First-principles data

| Compound | System | Theory | Remark | Reaction energy of the ligand's uptake [eV] |
|---|---|---|---|---|
| F-terminated m-ZrO2(-111) (18.0 F nm⁻²) | reaction Zr(C2H5)2* + F* + Zn(C2H5)2(g) → Zr(C2H5)3* + ZnF(C2H5)(g) at a top Zr atom (originally bonded to already come out onto the surface, 6.4 Å from its site, and has 6 F), rebuilt surface structure, A_cell = 1.33 nm² | RPBE//r2SCAN+rVV10 | not checked against measurements; includes a rearrangement of the surface; the surface has many rebuilt forms, and lower ones may exist; the surface is metastable, as it has a lower form | 1.04 |
| amorphous ZrF4 (a-ZrF4) | reaction ZrCl3* + F* + SiCl4(g) → ZrCl4* + SiFCl3(g) at a top Zr atom (originally bonded to 6 F), periodic surface cell, 1.39 nm² in area | RPBE//r2SCAN+rVV10 | not checked against measurements; a state may be metastable; one site of one small amorphous model | 0.42 |
| F-terminated m-HfO2(-111) (18.3 F nm⁻²) | reaction Hf(Me2amd)2* + F* + H(Me2amd)(g) → Hf(Me2amd)3* + HF(g) (Me2amd = N,N'-dimethylacetamidinate) at a top Hf atom (originally bonded to already come out onto the surface, 6.3 Å from its site, and has 6 F), rebuilt surface structure, A_cell = 1.31 nm² | HSE06-D3(BJ)//r2SCAN+rVV10 | not checked against measurements; includes a rearrangement of the surface; the surface has many rebuilt forms, and lower ones may exist; the surface is metastable, as it has a lower form | 0.51 |
| F-terminated α-Al2O3(0001) (10.2 F/nm²) | reaction Al(hfac)* + F* + Hhfac(g) → Al(hfac)2* + HF(g) at a top Al atom (originally bonded to 3 F and 3 O), rebuilt surface structure, A_cell = 1.37 nm² | r2SCAN+rVV10 | not checked against measurements; a state may be metastable; the starting site has a lower form; the surface has many rebuilt forms, and lower ones may exist | -0.03 |
| bare β-Ga2O3(010) | reaction Ga(acac)2* + Hacac(g) → Ga(acac)3* + H* (on O) at a top Ga atom (originally bonded to 3 O), 1.37 nm² cell | HSE06-D3(BJ)//r2SCAN+rVV10 | not checked against measurements; a state may be metastable; crowded by its periodic images; the surface is metastable, as it has a lower form | -2.11 |
| α-AlF3(01-12) carrying one AlF3 adspecies | reaction Al* + F* + SiI4(g) → AlI* + SiFI3(g) at the added Al atom (originally bonded to 5 F), periodic surface cell, 1.92 nm² in area | RPBE//r2SCAN+rVV10 | not checked against measurements | -0.01 |
| amorphous HfF4 (a-HfF4) | reaction Hf* + NH3(g) → Hf(NH3)* at a top Hf atom (originally bonded to 6 F), periodic surface cell, 1.39 nm² in area | rev-vdW-DF2//r2SCAN+rVV10 | not checked against measurements; one site of one small amorphous model | -1.54 |
| β-ZrF4(100) + 1 ZrF4 unit | reaction ZrCl2* + F* + HCl(g) → ZrCl3* + HF(g) at the added Zr atom (originally bonded to 6 F), periodic surface cell, 1.54 nm² in area | RPBE//r2SCAN+rVV10 | not checked against measurements | 0.31 |
| LaF3(0001) surface | reaction La(C2H5)* + F* + C2H6(g) → La(C2H5)2* + HF(g) at a top La atom (originally bonded to 9 F), periodic surface cell, 1.33 nm² in area | r2SCAN+rVV10 | not checked against measurements; a state may be metastable | 3.10 |
| MgCl2(10-14) | reaction Mg(HCOO)* + Cl* + HCOOH(g) → Mg(HCOO)2* + HCl(g) at a top Mg atom (originally bonded to 5 Cl), 1.56 nm² cell | HSE06-D3(BJ)//r2SCAN+rVV10 | not checked against measurements | -0.08 |
| fluorinated rutile SnO2(110) slab with 9.3 surface F per nm² | reaction SnCl* + F* + SiCl4(g) → SnCl2* + SiFCl3(g) at a top Sn atom (originally bonded to 5 O and 1 F), periodic surface cell, 1.29 nm² in area | RPBE//r2SCAN+rVV10 | not checked against measurements; a state may be metastable; sensitive to the slab's thickness | 1.52 |